{"compound": "BaCaAg2Te2F2", "space_group": "P4mm", "system": "at the lattice parameters of BaSrAg2Te2F2", "method": "DFT-r2SCAN", "nearest-neighbor distance averaged over all atoms [angstrom]": 2.715, "average of the 4 shortest interatomic distances from the Ca site [angstrom]": 2.468}
{"compound": "Ga2B2N3Sb", "space_group": "P3m1", "system": "at the lattice parameters of Ga2B2N3As", "method": "r²SCAN+rVV10", "nearest-neighbor distance averaged over all atoms [angstrom]": 1.887, "average of the 3 shortest interatomic distances from the Sb site [angstrom]": 2.148}
{"compound": "L10 CoPt", "system": "+1.12% [100]/[001] shear strain", "method": "DFT-r2SCAN", "nearest-neighbor distance averaged over all atoms [angstrom]": 2.646, "shortest Co–neighbor distance in the first coordination shell [angstrom]": 2.646, "longest Co–neighbour distance in the first coordination sphere [angstrom]": 2.676}
{"compound": "C7H4Br2O", "space_group": "P2_1/m", "system": "+3% biaxial (010) strain at constant perpendicular cell length", "method": "HSE06+D3", "nearest-neighbor distance averaged over all atoms [angstrom]": 1.260, "shortest H–neighbor distance in the first coordination shell [angstrom]": 1.084, "longest H–neighbour distance in the first coordination sphere [angstrom]": 1.084}
{"compound": "Mg3HgSe4", "space_group": "Pmm2", "system": "at the lattice parameters of Cd3HgSe4", "method": "DFT-PBEsol", "nearest-neighbor distance averaged over all atoms [angstrom]": 2.632, "average of the 4 shortest interatomic distances from the Mg site [angstrom]": 2.624}
{"compound": "HAlSeO5", "space_group": "C2/c", "system": "at the lattice parameters of HAlSO5", "method": "DFT-HSE06", "nearest-neighbor distance averaged over all atoms [angstrom]": 1.484, "average of the 4 shortest interatomic distances from the Se site [angstrom]": 1.621}
{"compound": "In2GaAl2As5", "space_group": "I-4m2", "system": "at the lattice parameters of In2GaAl2Sb5", "method": "DFT-r2SCAN", "nearest-neighbor distance averaged over all atoms [angstrom]": 2.721, "average of the 4 shortest interatomic distances from the As site [angstrom]": 2.739}
{"compound": "Ni3Pb4", "space_group": "C2/m", "system": "at the lattice parameters of Ni3Sn4", "method": "DFT-r2SCAN", "nearest-neighbor distance averaged over all atoms [angstrom]": 2.571, "mean first-shell distance at the Pb site [angstrom]": 2.677}
{"compound": "FeCo4Sn5", "space_group": "P4/mmm", "method": "DFT-r2SCAN", "nearest-neighbor distance averaged over all atoms [angstrom]": 2.693, "length of lattice vector a [angstrom]": 3.128, "c lattice constant [angstrom]": 15.71, "average of the 8 shortest interatomic distances from the Sn site [angstrom]": 2.713}
{"compound": "FeInF6", "space_group": "R-3m", "method": "DFT-PBEsol", "remark": "not the ground state", "nearest-neighbor distance averaged over all atoms [angstrom]": 1.960, "length of lattice vector a [angstrom]": 6.611, "average of the 6 shortest interatomic distances from the Fe site [angstrom]": 1.907}
{"compound": "SrCrS2", "space_group": "P4/nmm", "system": "on the lattice of BaCrS2", "method": "DFT-PBEsol", "nearest-neighbor distance averaged over all atoms [angstrom]": 2.526, "average of the 14 shortest interatomic distances from the Sr site [angstrom]": 3.515}
{"compound": "FePbGe", "space_group": "Ima2", "system": "at the lattice parameters of FeSnPb", "method": "DFT-PBEsol", "nearest-neighbor distance averaged over all atoms [angstrom]": 2.721, "average of the 15 shortest interatomic distances from the Ge site [angstrom]": 3.217}
{"compound": "Pb2SnZr3O9", "space_group": "P4/mmm", "system": "on the lattice of Pb2SnTi3O9", "method": "DFT-r2SCAN", "nearest-neighbor distance averaged over all atoms [angstrom]": 2.128, "average of the 6 shortest interatomic distances from the Zr site [angstrom]": 1.967}
{"compound": "B31 NiSi", "system": "+3.6% [001]/[100] shear strain", "method": "DFT-r2SCAN", "nearest-neighbor distance averaged over all atoms [angstrom]": 2.263, "shortest Ni–neighbor distance in the first coordination shell [angstrom]": 2.235, "longest Ni–neighbour distance in the first coordination sphere [angstrom]": 2.702}
{"compound": "Hf4Pt4Zn3Cd", "space_group": "P-1", "system": "+2.4% biaxial strain in the (010) plane, other dimensions held", "method": "DFT-r2SCAN", "nearest-neighbor distance averaged over all atoms [angstrom]": 2.707, "shortest Zn–neighbor distance in the first coordination shell [angstrom]": 2.624, "longest Zn–neighbour distance in the first coordination sphere [angstrom]": 3.359}
{"compound": "Al2W2O7", "space_group": "C2/m", "system": "on the lattice of Al2Hf2O7", "method": "DFT-r2SCAN", "nearest-neighbor distance averaged over all atoms [angstrom]": 1.800}
{"compound": "MnFe2MgN", "space_group": "P4/mmm", "system": "+2% biaxial strain in the (001) plane, other dimensions held", "method": "DFT-PBEsol", "nearest-neighbor distance averaged over all atoms [angstrom]": 2.057, "shortest Mg–neighbor distance in the first coordination shell [angstrom]": 2.687, "longest Mg–neighbour distance in the first coordination sphere [angstrom]": 2.728}
{"compound": "LaFeIrGa2", "space_group": "I-4m2", "system": "at the lattice parameters of LaFeIrSi2", "method": "DFT-r2SCAN", "nearest-neighbor distance averaged over all atoms [angstrom]": 2.573, "average of the 4 shortest interatomic distances from the Ga site [angstrom]": 2.428}
{"compound": "Pb2STe", "space_group": "R3m", "system": "+1% biaxial strain in the (0001) plane, other dimensions held", "method": "DFT-r2SCAN", "nearest-neighbor distance averaged over all atoms [angstrom]": 3.108, "shortest Te–neighbor distance in the first coordination shell [angstrom]": 3.249, "longest Te–neighbour distance in the first coordination sphere [angstrom]": 3.258}
{"compound": "MgZn6Te7", "space_group": "R3m", "system": "+2.25% biaxial (11-20) strain at constant perpendicular cell length", "method": "DFT-r2SCAN", "nearest-neighbor distance averaged over all atoms [angstrom]": 2.695, "shortest Mg–neighbor distance in the first coordination shell [angstrom]": 2.765, "longest Mg–neighbour distance in the first coordination sphere [angstrom]": 2.865}
{"compound": "Sc3Ga2Al2N7", "space_group": "R3m", "system": "+2.4% uniaxial strain along [11-20], other dimensions held", "method": "DFT-HSE06", "nearest-neighbor distance averaged over all atoms [angstrom]": 2.125, "shortest Ga–neighbor distance in the first coordination shell [angstrom]": 2.109, "longest Ga–neighbour distance in the first coordination sphere [angstrom]": 2.175}
{"compound": "PbBPO5", "space_group": "P3121", "system": "+2.4% biaxial strain in the (10-10) plane, other dimensions held", "method": "DFT-r2SCAN", "nearest-neighbor distance averaged over all atoms [angstrom]": 1.628, "shortest P–neighbor distance in the first coordination shell [angstrom]": 1.507, "longest P–neighbour distance in the first coordination sphere [angstrom]": 1.592}
{"compound": "Ca2ZrBiO6", "space_group": "P2_1/c", "system": "at the lattice parameters of Sr2ZrBiO6", "method": "DFT-PBEsol", "nearest-neighbor distance averaged over all atoms [angstrom]": 2.193, "average of the 8 shortest interatomic distances from the Ca site [angstrom]": 2.655}
{"compound": "Ta2Mn3Al", "space_group": "Cmmm", "system": "+2.4% biaxial (001) strain at constant perpendicular cell length", "method": "DFT-PBEsol", "nearest-neighbor distance averaged over all atoms [angstrom]": 2.606, "shortest Al–neighbor distance in the first coordination shell [angstrom]": 2.627, "longest Al–neighbour distance in the first coordination sphere [angstrom]": 3.031}